Calculated properties

[r2SCAN] Hf4NbC4 (I4/m): interband ε2 (0.5 eV) = 44, interband ε2 (0.75 eV) = 23, interband ε2 (1 eV) = 24, interband ε2 (1.25 eV) = 22, interband ε2 (1.5 eV) = 15, interband ε2 (2 eV) = 17
[r2SCAN] SrCu4As3 (P4/mmm): mean Bader basin volume (Sr) = 17.7 Å³, mean Bader basin volume (Cu) = 13.8 Å³, mean Bader basin volume (As) = 21.8 Å³
[r2SCAN] In₄MgSc₂Y (R3̄m): colour CIELAB (L*) = 80, colour CIELAB (a*) = 1, colour CIELAB (b*) = 0.00, colour CIELAB (C*) = 1
[r²SCAN+U] La2CuCoO6 (R-3): site moments (Cu) = -0.86 μB, site moments (Co) = 2.79 μB